Crystal & Symmetry & System & Functional & Remark & Result \\
\hline
MgCu2SiS2Te2 & C2 & - & DFT-PBEsol & doubtful & hole conductivity effective mass (directional harmonic mean) 0.393 m0 \\
AuYSTe & R$\bar{3}$m & - & r2SCAN+D3(BJ) & - & volume 26.4 Å³ per atom \\
Hg$_3$Cd$_3$S$_2$Se$_4$ & P3m1 & - & PET-OMat-S (machine-learned potential) & - & lowest Γ-point phonon frequency excluding acoustic modes (imaginary reported as negative) 17.80 1/cm \\
CsAuF6 & R-3 & -3% biaxial strain in the (10-10) plane, other dimensions held & vdW-DF-C09 & - & calculated energy band gap 1.79 eV \\
Ba2SrNBi & P4/mmm & - & DFT-PBEsol & without LO-TO splitting & highest Γ-point phonon frequency 135 1/cm \\
intermetallic Y$_3$Zn$_2$In & P4/mmm & - & hybrid DFT (HSE06) & - & volume 24.2 Å³ per atom \\
magnesium zirconium titanium nitride (Mg$_3$ZrTi$_2$N$_6$) & C2/m & - & DFT-PBEsol & - & volume 10.2 Å³ per atom \\
intermetallic Ti$_2$CoGa$_3$ & P4/mmm & - & PET-OMat-S (machine-learned potential) & - & volume 14.6 Å³ per atom \\